With r2SCAN+SOC + Boltzmann transport with a constant mean free path, we obtain for Sc₂MgGa₂ (P4/mbm) (structure optimized with r2SCAN) (remark: not checked against measurements) a transverse orbital magnetoresistance Δρ/ρ at Bλ = 100 T nm (averaged over three axes) of 2.6 %, a transverse orbital magnetoresistance Δρ/ρ at Bλ = 1000 T nm (averaged over three axes) of 60 %, an ordinary (orbital) longitudinal magnetoresistance averaged over three axes at a field–mean-free-path product of 100 T nm of 1.1 % and an ordinary (orbital) longitudinal magnetoresistance averaged over three axes at a field–mean-free-path product of 1000 T nm of 18 %.

With PBEsol + Boltzmann transport with a constant mean free path, we obtain for Ni3Ti-type ZrPd₃ (structure optimized with r2SCAN) (remark: not checked against measurements) a transverse orbital magnetoresistance Δρ/ρ at Bλ = 100 T nm (averaged over three axes) of 0.78 %, a transverse orbital magnetoresistance Δρ/ρ at Bλ = 1000 T nm (averaged over three axes) of 35 %, an ordinary (orbital) longitudinal magnetoresistance averaged over three axes at a field–mean-free-path product of 100 T nm of 0.15 % and an ordinary (orbital) longitudinal magnetoresistance averaged over three axes at a field–mean-free-path product of 1000 T nm of 4.3 %.